First-principles data

Compound	System	Theory	Remark	Result
Br-passivated 2×1 Si(100) surface with each dimer atom capped by a single Br	one impact of a neutral 25 eV Ne atom, incident along the normal, aimed at a point 0.1 Å from the highest Si atom, on a line that passes 0.77 Å from Br 2.1 Å above the top and 0.10 Å from Si at the top, slab at 0 K	r2SCAN meta-GGA	not checked against measurements; one trajectory, not a mean	residual energy change ΔE (relaxed slab and departed species at rest minus unperturbed slab and free projectile) 3.11 eV
chlorinated monoclinic-phase HfO2(-111), 2.3 nm⁻² terminal Cl plus 6.9 nm⁻² bridging Cl	one impact of a neutral 50 eV Ar atom, incident along the normal, aimed at a point 0.1 Å from the middle of the widest gap between the top atoms, on a line that passes 0.14 Å from O 0.6 Å below the top and 1.89 Å from Hf 0.1 Å below the top, slab at 0 K	r2SCAN+rVV10 on r2SCAN geometries	not checked against measurements; the slab is thin for this impact; one trajectory, not a mean	post-impact energy change, relaxed slab holding the Ar plus departed species at rest, referenced to the pristine slab plus free projectile 6.20 eV
clean W(100) surface	one impact of a neutral 25 eV He atom, incident along the normal, on a line that passes 1.46 Å from W at the top and 1.59 Å from W at the top, slab at 0 K	r2SCAN meta-GGA	not checked against measurements; one trajectory, not a mean; too near zero to tell its sign	residual energy change ΔE (relaxed slab and departed species at rest minus unperturbed slab and free projectile) -0.11 eV